- KLaO2 (10-14) [R-3m] grown on ZnS (100) [F-43m]: r2SCAN+rVV10 with HSE06 band edges valence offset (film less substrate) -0.968 eV, conduction offset (film less substrate) 0.758 eV
- GaN (0001)B [P63mc] grown on BP (111)A [F-43m], fit 2: r2SCAN+rVV10 with HSE06 band edges valence offset (film less substrate) -2.11 eV, conduction offset (film less substrate) -0.860 eV
- Bi2O2Se (101) [I4/mmm] grown on TlBiS2 (01-12) [R-3m]: r2SCAN+rVV10 with HSE06 band edges valence offset (film less substrate) -0.640 eV, conduction offset (film less substrate) -0.0888 eV
- BN (100) [F-43m] grown on HfO2 (001) [P42/nmc], fit 2: r2SCAN+rVV10 with HSE06 band edges valence offset (film less substrate) 2.17 eV, conduction offset (film less substrate) 1.66 eV
- AlP (100) [F-43m] grown on Bi2O3 (10-1) [P21/c]: r2SCAN+rVV10 with HSE06 band edges valence offset (film less substrate) 0.698 eV, conduction offset (film less substrate) -0.0968 eV
- ZnO (11-20) [P63mc] grown on ZnGeP2 (100) [I-42d]: r2SCAN+rVV10 with HSE06 band edges valence offset (film less substrate) -1.58 eV, conduction offset (film less substrate) -0.926 eV
- Fm-3m Cs2TeBr6(111) on F-43m AlP(111)A: r2SCAN+rVV10 with HSE06 band edges valence offset (film less substrate) -1.81 eV, conduction offset (film less substrate) -1.64 eV
- AgScO2 (0001) [R-3m] grown on CuInSe2 (101) [I-42d]: r2SCAN+rVV10 with HSE06 band edges valence offset (film less substrate) -0.985 eV, conduction offset (film less substrate) 1.80 eV
- Fm-3m K2Te(110) on F-43m GaAs(110): r2SCAN+rVV10 with HSE06 band edges valence offset (film less substrate) -1.53 eV, conduction offset (film less substrate) -0.0517 eV
- Ag2ZnSnS4 (001) [I-42m] grown on SiS2 (110) [Ibam], fit 2: r2SCAN+rVV10 with HSE06 band edges valence offset (film less substrate) 2.04 eV, conduction offset (film less substrate) -0.510 eV
- P-421m BaSe3(100) on Pnma GeS(100): r2SCAN+rVV10 with HSE06 band edges valence offset (film less substrate) -1.07 eV, conduction offset (film less substrate) -0.898 eV
- Fm-3m K2Se(110) on Fd-3m Ge(110), fit 3: r2SCAN+rVV10 with HSE06 band edges valence offset (film less substrate) -2.34 eV, conduction offset (film less substrate) -0.0495 eV
- KNbO3 (010) [Amm2] grown on Ge (110) [Fd-3m]: r2SCAN+rVV10 with HSE06 band edges valence offset (film less substrate) -3.64 eV, conduction offset (film less substrate) -1.02 eV
- Al2O3 (0001) [R-3c] grown on GeTe (111) [Fm-3m]: r2SCAN+rVV10 with HSE06 band edges valence offset (film less substrate) -3.64 eV, conduction offset (film less substrate) 4.27 eV
- Sb2Te2Se (0001) [R-3m] grown on Sr2NI (0001) [R-3m]: r2SCAN+rVV10 with HSE06 band edges valence offset (film less substrate) 1.47 eV, conduction offset (film less substrate) -1.13 eV
- BaTiO3 (100) [P4mm] grown on BaZrN2 (001) [P4/nmm]: r2SCAN+rVV10 with HSE06 band edges valence offset (film less substrate) -1.12 eV, conduction offset (film less substrate) 0.183 eV
- LaOF (001) [P4/nmm] grown on GaSb (100) [F-43m]: r2SCAN+rVV10 with HSE06 band edges valence offset (film less substrate) -3.67 eV, conduction offset (film less substrate) 2.11 eV
- ZrCl2 (0001) [R3m] grown on ZnO (11-20) [P63mc], fit 3: r2SCAN+rVV10 with HSE06 band edges valence offset (film less substrate) 2.51 eV, conduction offset (film less substrate) 1.35 eV
- PtO2 (100) [Pnnm] grown on TbN (100) [Fm-3m]: r2SCAN+rVV10 with HSE06 band edges (remark: 4f levels left out) valence offset (film less substrate) -0.954 eV, conduction offset (film less substrate) 0.430 eV
- Bi2Te2Se (0001) [R-3m] grown on ZrO2 (100) [Pca21]: r2SCAN+rVV10 with HSE06 band edges valence offset (film less substrate) 2.71 eV, conduction offset (film less substrate) -2.49 eV
- Pm-3m SrTiO3(110) on R-3m Sb2Te3(0001): r2SCAN+rVV10 with HSE06 band edges valence offset (film less substrate) -2.86 eV, conduction offset (film less substrate) 0.265 eV
- Imma Zn2SnO4(100) [spinel (110)] on F-43m GaN(110): r2SCAN+rVV10 with HSE06 band edges valence offset (film less substrate) -0.356 eV, conduction offset (film less substrate) -0.544 eV
- CaMg2N2 (0001) [P-3m1] grown on MoTe2 (0001) [P63/mmc]: r2SCAN+rVV10 with HSE06 band edges valence offset (film less substrate) 0.542 eV, conduction offset (film less substrate) 2.64 eV
- La3TaO7 (001) [Cmcm] grown on BeTe (100) [F-43m]: r2SCAN+rVV10 with HSE06 band edges valence offset (film less substrate) -3.24 eV, conduction offset (film less substrate) -0.700 eV
- GeSe (100) [Pnma] grown on SrMg2N2 (10-11) [P-3m1]: r2SCAN+rVV10 with HSE06 band edges valence offset (film less substrate) -0.416 eV, conduction offset (film less substrate) -2.03 eV
- SnWO4 (110) [Pnna] grown on MgCN2 (01-12) [R-3m]: r2SCAN+rVV10 with HSE06 band edges valence offset (film less substrate) -0.346 eV, conduction offset (film less substrate) -3.59 eV
- ScAl3N4 (010) [Cm] [wurtzite (11-20)] grown on MoSe2 (0001) [P63/mmc]: r2SCAN+rVV10 with HSE06 band edges valence offset (film less substrate) -0.846 eV, conduction offset (film less substrate) 2.79 eV
- P4/nmm LaOF(100) on C2/m Ga2O3(100), fit 2: r2SCAN+rVV10 with HSE06 band edges valence offset (film less substrate) 0.688 eV, conduction offset (film less substrate) 2.91 eV
- Pmc21 AlInN2(100) [wurtzite (11-20)] on F-43m AlAs(110): r2SCAN+rVV10 with HSE06 band edges valence offset (film less substrate) -0.616 eV, conduction offset (film less substrate) -0.0805 eV
- SrMg2As2 (0001) [P-3m1] grown on ZnSe (111)A [F-43m], fit 2: r2SCAN+rVV10 with HSE06 band edges valence offset (film less substrate) 0.282 eV, conduction offset (film less substrate) -0.202 eV
- InAs (110) [F-43m] grown on MgO (100) [Fm-3m], fit 2: r2SCAN+rVV10 with HSE06 band edges valence offset (film less substrate) 1.36 eV, conduction offset (film less substrate) -5.04 eV
- Fm-3m SrS(100) on P42/mnm GeO2(100): r2SCAN+rVV10 with HSE06 band edges valence offset (film less substrate) 1.34 eV, conduction offset (film less substrate) 1.01 eV